Calculated properties

TaSiC2 [R3m], neutral Si-on-Ta antisite, 28-atom cell, from the pure elements by GGA-PBE → formation energy 0.24 eV
InGa2Al2N5 [R3m], neutral Cu interstitial, 30-atom cell, from the pure elements by PBE+D3(BJ) (remark: doubtful: it includes the strain energy of another functional's geometry) → formation energy 4.59 eV
InGaPAs [P3m1], neutral In vacancy (next to 4 As), 36-atom cell, from the pure elements by PBE+D4 (remark: doubtful: it includes the strain energy of another functional's geometry) → formation energy 2.71 eV
Sn2GeSi9 [P31m], neutral Ge interstitial (Ge_{i}), 36 atoms per supercell, pure elements as reference by GGA-PBEsol (remark: doubtful) → formation energy 2.17 eV
GeSi5N8 [Pm], neutral antisite Ge on the Si sublattice (Ge_{Si}) (site 4 of 5), 28 atoms per supercell, pure elements as reference by PET-OMat-S+D3(BJ) (machine-learned potential) → formation energy 2.54 eV
Be3CS [P3m1], neutral O at an interstitial site (O_{i}), biaxial ε_∥ = -1.2%, (0001) plane in the ordered lattice's basis, cell size 35 atoms, μ_i at pure-element values by SevenNet-l3i5+D3(BJ) (machine-learned potential) → formation energy -1.53 eV
delta′-Ti2N [I41/amd], neutral Ti interstitial, 30-atom cell, Ti-rich by PET-MAD-S 1.6 (machine-learned potential) → formation energy 4.46 eV
W3MoN4 [P3m1], neutral W vacancy (site 3 of 3), 32-atom cell, from the pure elements by WC (remark: doubtful: it includes the strain energy of another functional's geometry) → formation energy 2.04 eV